Calculated properties

PBEsol+SOC run on Zn2Ca3Ba (P4mm) (remark: doubtful) finished: electronic DOS in a window of about ±0.2 eV centered on the Fermi energy = 0.850 states/eV per atom
LDA run on NbTaTi2C4 (P4mm) finished: average volume per atom = 10 Å³ per atom